Calculated properties

## MoSi2-type OsAl2(101) covered by body-centered cubic W(110), coincidence cell 3
r2SCAN+rVV10 with HSE06 band edges results
remark: this method failed a lab check: a barrier's change between two metals on one substrate
n-type Schottky barrier height: 0.689 eV
p-type Schottky barrier height: 0.346 eV

## I41/amd MoB(001) on F-43m InSb(100), fit 2
r2SCAN+rVV10 with HSE06 band edges results
remark: this method failed a lab check: a barrier's change between two metals on one substrate
n-type Schottky barrier height: 0.0221 eV
p-type Schottky barrier height: 0.0666 eV

## corundum-type Cr2O3(0001) covered by hexagonal Re(0001)
r2SCAN+rVV10 with HSE06 band edges results
remark: this method failed a lab check: a barrier's change between two metals on one substrate
n-type Schottky barrier height: 1.30 eV
p-type Schottky barrier height: 3.24 eV

## Pt(111) on SiO2(110) (rutile structure)
r2SCAN+rVV10 with HSE06 band edges results
n-type Schottky barrier height: 4.48 eV
experimental value: Pt on SiO2 (amorphous): Schottky barrier for electrons = 4.3 eV (film, internal photoemission)

## P-6m2 NbN(10-11) on P-3m1 CaMg2As2(0001)
r2SCAN+rVV10 with HSE06 band edges results
remark: this method failed a lab check: a barrier's change between two metals on one substrate
n-type Schottky barrier height: 0.402 eV
p-type Schottky barrier height: 1.44 eV

## P42/mnm Ti2N(210) on R-3m CuAlO2(01-12)
r2SCAN+rVV10 with HSE06 band edges results
remark: this method failed a lab check: a barrier's change between two metals on one substrate
n-type Schottky barrier height: 1.36 eV
p-type Schottky barrier height: 2.14 eV

## interface between Ru2Si and Si(100)
r2SCAN with HSE06 band edges results
remark: this method failed a lab check: a barrier's change on adding atoms
n-type Schottky barrier height: 0.690 eV
p-type Schottky barrier height: 0.429 eV

## amorphous Sc0.8In0.2O1.5 gate dielectric on 4H-SiC
r2SCAN with hybrid band edges results
remark: a learned potential made the glass; this method failed a lab check: barrier for electrons
electron barrier height: -0.301 eV

## rhombohedral KLaTe2(01-12) covered by cubic YP(100)
r2SCAN+rVV10 with HSE06 band edges results
remark: this method failed a lab check: a barrier's change between two metals on one substrate
n-type Schottky barrier height: 0.129 eV
p-type Schottky barrier height: 1.83 eV

## interface between Mg and CdTe(110)
r2SCAN with HSE06 band edges results
remark: this method failed a lab check: a barrier's change between two contacts on one III–V crystal; this method failed a lab check: a barrier's change between two nitrides or other such compounds on Si or Ge
n-type Schottky barrier height: -0.136 eV
p-type Schottky barrier height: 1.38 eV
experimental value: Mg on CdTe: Schottky barrier for electrons = 0.4 eV (low-resistivity n-type)

## Ru(0001) on MgO(001) (rock salt structure)
r2SCAN+rVV10 with HSE06 band edges results
n-type Schottky barrier height: 3.75 eV

## P63/mmc Mg(0001) on P63mc PbI2(0001) [4H polytype]
r2SCAN+rVV10 with HSE06 band edges results
remark: this method failed a lab check: a barrier's change between two metals on one substrate
n-type Schottky barrier height: -0.433 eV
p-type Schottky barrier height: 2.63 eV

## interface between Zn and Ge(110)
r2SCAN with HSE06 band edges results
n-type Schottky barrier height: 0.579 eV
p-type Schottky barrier height: 0.0740 eV

## cubic ZnGa2O4(100) covered by Pu2C3-type Y2C3(100)
r2SCAN+rVV10 with HSE06 band edges results
remark: this method failed a lab check: a barrier's change between two metals on one substrate
n-type Schottky barrier height: 0.0358 eV
p-type Schottky barrier height: 4.38 eV

## cubic GaAs(110) covered by orthorhombic PdSi(101)
r2SCAN+rVV10 with HSE06 band edges results
remark: this method failed a lab check: a barrier's change between two metals on one substrate
n-type Schottky barrier height: 0.909 eV
p-type Schottky barrier height: 0.397 eV

## single-layer MoS2 supported on TaSe2
r2SCAN+rVV10 with HSE06 band edges results
remark: this method failed a lab check: a barrier's change between two contacts, against spectra
n-type Schottky barrier height: 1.32 eV
p-type Schottky barrier height: 0.754 eV